compound	space group	theory	magnetization M [μB/atom]
Ba3Fe4O12	Im-3m	r²SCAN	0.83
Ge2 N6 Ti1 Zn3	Pna21	HSE	0.00
O6 Rh2 W1	P42/mnm	r²SCANh	0.00
Pd1 Pt1 S2	Pmmm	r²SCAN	0.00
Be4 C5 N10 Zn1	C2	r²SCANh	0.00
SrRhIrP2	P3221	r²SCAN	0.00
Ca1 Li2 Nb4 O8	P2/m	r²SCAN	0.00
wurtzite MnS	-	r²SCAN+rVV10	0.00
As2 S1 Sc3	Immm	GGA-PBEsol	0.00
Hf1 Lu1 O3 Ta1	P-6	r²SCAN	0.00
Sr3In(BO3)3	R-3	r²SCAN	0.00
Ga2 Mg1 S2 Se2	C2	r²SCAN	0.00
Cu2 O4 Pb1	I41/a	r²SCAN+U	0.00
Al1 Au1 Ti1	P63/mmc	r²SCAN	0.00
α-Mg3Bi2	P-3m1	r²SCAN+rVV10	0.00
Fe1 N4	P-1	r²SCAN	0.00